Rb₂ScTlCl₆ (rubidium scandium thallium chloride) (Fm3̄m)
functional: DFT-LDA
formation energy: -2.05 eV/atom

Na₃BN₂ (P2₁/c), neutral N self-interstitial (Nᵢ), 24 atoms per supercell, pure elements as reference
functional: WC
remark: doubtful: it includes the strain energy of another functional's geometry
formation energy: 1.95 eV

CaCdF₄ (calcium cadmium fluoride) (C2/m), (100)-oriented surface, 12.5 Å thick film
functional: HSE06@PBE
calculated smallest direct gap: 6.489 eV

ordered W₀.₅Mo₀.₅Se₂ (Cc), 2D sheet, 1L
functional: DFT-LDA
ionization energy: 5.42 eV